Crystal	System	Method	Remark	Core-level In 3d binding-energy shift (relative to its element's mean in the defect-free film) [eV]
amorphous oxide of In and Zn in the atomic ratio 5:1	In atom (with a share of the trapped electrons; neighbours O at 2.10, 2.13, 2.17 and 2.28 Å; nearest metal In at 2.83 Å; 4.34 Å from the defect) at interstitial H (charge -1; as a hydroxyl; nearest metals In at 2.4 Å, In at 2.7 Å, In at 2.7 Å, In at 2.7 Å and In at 2.8 Å)	r²SCAN ΔSCF	not checked against measurements; a learned potential made the glass; it may ionize in a larger cell; metals trap two of the electrons, and in HSE06 such forms are almost never as stable as charge +1; without the cell's charged background, about 0.2 eV higher per unit of positive charge	-0.69
non-crystalline InGaZnO4	In atom (neighbours O at 2.12, 2.19, 2.20, 2.21 and 2.26 Å; H at 2.06 Å; nearest metal In at 3.22 Å; 2.06 Å from the defect) at interstitial H (charge -1; as H on metal; nearest metals In at 2.1 Å, In at 2.1 Å, Zn at 2.7 Å, Ga at 2.7 Å and In at 2.7 Å)	HSE06 ΔSCF on r²SCAN geometries	not checked against measurements; a learned potential made the glass; usually not the lowest form at this charge; without the cell's charged background, about 0.2 eV higher per unit of positive charge	0.11